Computed values

LaCoRu2B2 in Cmmm / DFT-r2SCAN / shear modulus: 103 GPa / Young's modulus: 265 GPa / Poisson ratio: 0.28 / density: 9.07 g/cm³ / hydrostatic bulk modulus: 204 GPa / universal anisotropy index: 0.11